[r2SCAN+rVV10] slab model of the tetragonal HfO2 (001) surface (P42/nmc, free-standing, 6 cation layers), hkl in the 3.6 × 3.6 × 5.2 Å cell setting, 2×1 surface supercell, pristine surfaces (remark: not checked against measurements; it may have no barrier to the lower form; only metastable): mean d(M–O_2c) at the surface = 2.01 Å, average Bader charge of 2-fold coordinated surface O = -1.27 e, mean d(M–O_3c) at the surface = 2.10 Å, average Bader charge of 3-fold coordinated surface O = -1.32 e
[RPBE//rev-vdW-DF2] CH3NH2 adsorbed on Si-terminated C49-TiSi2(021) (axes a < c < b) (remark: the same calculation in rev-vdW-DF2 missed its lab check): energy of adsorption (negative = exothermic) = -0.52 eV, formation energy relative to CH4(g), NH3(g) and H2(g) = 0.64 eV
[PBEsol] B2 RuGa (Pm-3m) (remark: not checked against measurements): e-ph coupling constant = 0.556, transport EPC constant λtr = 0.646, logarithmic average phonon frequency ω_log = 14.6 meV
[r²SCAN] amorphous InGaZnO4 of low density (5.53 g/cm³), O atom (bonded to 1 In, 1 Ga and 2 Zn; 2.61 Å from the defect) at an O vacancy holding one H (charge -1; as H on metal; the missing O was bonded to 2 In and 1 Ga; nearest metals In at 1.9 Å, Ga at 1.9 Å, In at 2.1 Å, Zn at 3.9 Å and Zn at 3.9 Å) (remark: such values missed their lab check; a learned potential made the glass; metals trap two of the electrons, and in HSE06 such forms are almost never as stable as charge +1): ¹⁷O quadrupole coupling constant (C_Q) = 2.25 MHz, asymmetry parameter of the nuclear quadrupole interaction = 0.47
[r2SCAN on r2SCAN+rVV10 cells] non-crystalline MgAl2O4 (remark: a learned potential made the glass): static dielectric constant = 8.49, electronic dielectric constant = 2.79
[PBE0-D3(BJ)] gas-phase reaction GeH2(AsH3) → GeH2 + AsH3 (remark: not checked against measurements): bond dissociation enthalpy, ΔH_298 = 81.0 kJ mol⁻¹, reaction entropy at a temperature of 298 K and a pressure of 1 bar = 128 J/(mol K)
[optB88-vdW//rev-vdW-DF2] PtSi(101) surface (Pnma), outer planes as cut: Si/Pt2/Pt/Pt at depths of 0.0/0.2/1.7/1.8 Å, axes: 5.7 × 3.6 × 6.0 Å (remark: not checked against measurements): E_vac − EF = 5.00 eV [measured: PtSi (Pnma): work function 5.4 eV (300 K)]
[r²SCAN] GaAs (F-43m), Mn on Ga's site at the Ga core of the 30° Shockley partial, Burgers vector 1/6⟨112⟩, line along ⟨110⟩, glide plane (111), core structure: glide set, with its core atoms paired along the line, one defect per 16.0 Å of line (remark: not checked against measurements; includes the potential of a charged line, which depends on the cell): (+1/-1) transition level above the bulk valence band maximum for the defect at the dislocation core = 0.42 eV